| formula | system | theory | remark | ε(+1/0) − E_VBM, 4H-SiC [eV] |
|---|---|---|---|---|
| •Si≡C3 center with S added close to the SiO2/4H-SiC{0001} interface | 0.8 Å deep in 4H-SiC, interface 1, Si-face (0001) 4H-SiC/SiO2 | HISS | one site in one model; a lower structure may be missing; the passivant also bonds to other atoms; its rebonding leaves an atom further out short of a bond; its depth differs with its charge; the same calculation in HSE06 missed its lab check | 1.09 |